DFT results

When the (10-3) surface of NbVSe6 (space group Pm) is calculated with r²SCAN+rVV10 (remark: perhaps lowered by a distortion), the surface formation energy is 0.25 J/m².

When MoC2 (space group P321) (no spin) is calculated with r²SCAN, the crystal density is 7.48 g/cc, the cohesive energy (E_coh) is 6.84 eV/atom and the density of states at the Fermi level is 0.20 per eV per atom.

When triclinic RbNaCoMnSe₃ (space group P1̄) is calculated with r²SCAN, the formation enthalpy is -0.95 eV/atom.

When LiSi5BO12 (space group P1) is calculated with a learned potential, on a structure that the potential relaxed and DFT didn't, the mean atomic volume of the structure optimised with a machine-learned potential and not with DFT is 12.07 Å³ per atom, the energy of formation ΔE_f from a machine-learned interatomic potential at the geometry optimized with that potential rather than DFT is -3.053 eV/atom and the energy relative to competing phases from a machine-learning potential, on a geometry optimized with the potential but not with DFT is 38 meV per atom.

When cubic Fe₂MoAl (space group Fm3̄m) is calculated with r²SCAN, the B_0 is 158 GPa.

We ran r²SCAN+rVV10 on a triclinic C₂₆H₂₆O₂N₁₀S₁₄(001) slab (space group P1̄) and found that its ionization potential (IP) is 6.20 eV.

We ran r²SCAN on hexagonal WNiB (space group P6̄2m) and found that its shear modulus μ is 176 GPa and its E-modulus is 449 GPa.

When orthorhombic copper(I) fluoride (space group Cmcm) is calculated with r²SCAN+U, the crystal density is 5.64 g/cc.

We ran r²SCAN+U on orthorhombic Cu₃FeRh₄O₉ (space group Cmc2₁) and found that its average volume per atom is 11.4 Å³ per atom.

We ran r²SCAN, at 300 K with vibrations on monoclinic Nb₅Fe₄Pd (space group C2/m) and found that its phonon-corrected volume V at 300 K from the r2SCAN meta-GGA is 15.28 Å³ per atom.

When tetragonal TaMoCrC (space group P4/nmm) is calculated with r²SCAN, the average volume per atom is 13.0 Å³ per atom.

We ran r²SCAN+rVV10 on triclinic ZrWMoO₇ (space group P1) and found that its formation enthalpy is -2.64 eV/atom.

We ran r²SCAN+rVV10 on GeMo2O7 (space group P21/c) and found that its crystal density is 5.79 g/cc, its formation energy ΔE_cp relative to the most competing phases is 50 meV per atom, its cohesive energy (E_coh) is 5.61 eV/atom and its density of states at the Fermi level is 0.22 per eV per atom.

We ran r²SCAN on hexagonal Sr₃WP₄ (space group P6₃) and found that its formation enthalpy is -0.90 eV/atom.

We ran r²SCAN on rhombohedral Mg₁₂Co₃Ru₅ (space group R3) and found that its shear modulus μ is 46 GPa and its E-modulus is 118 GPa.

We ran r²SCAN+U on orthorhombic TlCu₃O₆ (space group Cmmm) and found that its average volume per atom is 10.8 Å³ per atom.

When monoclinic PtSc₂S₄ (space group C2/c) is calculated with r²SCAN+rVV10, the crystal density is 4.90 g/cc, the formation energy ΔE_cp relative to the most competing phases is 107 meV per atom and the cohesive energy (E_coh) is 5.46 eV/atom.

We ran r²SCAN on orthorhombic Al₂Ge (space group Pmma) and found that its average volume per atom is 18.6 Å³ per atom.

We ran r²SCAN+U on Cu2VO3 (space group C2/m) and found that its crystal density is 5.63 g/cc, its formation energy ΔE_cp relative to the most competing phases is 59 meV per atom and its density of states at the Fermi level is 0.22 per eV per atom.

When orthorhombic CoNiSi (space group Pnma) is calculated with r²SCAN, the formation enthalpy is -0.42 eV/atom.

When tetragonal AcCo₂Si₂ (space group I4/mmm) is calculated with r²SCAN, the B_0 is 92 GPa.

We ran r²SCAN+U+rVV10 on tetragonal WSeF₂ (space group P4/mbm) and found that its crystal density is 6.53 g/cc, its formation energy ΔE_cp relative to the most competing phases is 226 meV per atom and its density of states at the Fermi level is 0.17 per eV per atom.

When Be12Sb4O21 (space group Imm2) is calculated with r²SCAN, the average volume per atom is 9.2 Å³ per atom.

We ran r²SCAN on tetragonal CdZr₂O₂ (space group I4/mmm) and found that its B_0 is 118 GPa.